Q: What does RPBE ΔSCF on r²SCAN+rVV10 geometries give for a surface Mo atom (bonded to 10 Mo, and to Al of the adsorbate; level with the adsorbate-free surface's top heavy atom; one of 3 alike) beside the adsorbed product of the step AlMe* → Al* + Me* (earlier: AlMe3 monomer dissociates at its bond to Me, then the fragment gives Me to the face) on bare Mo(110) surface (adsorbate coverage of 0.89 per nm²) (remark: its lab check passed, but had no case like this; the product may have lower forms)?
A: The binding energy E_b of the molybdenum 3d5/2 level with respect to the Fermi energy after calibration to one experimental line is 227.56 eV and the ΔBE(Mo 3d5/2) vs. the substrate peak is -0.34 eV.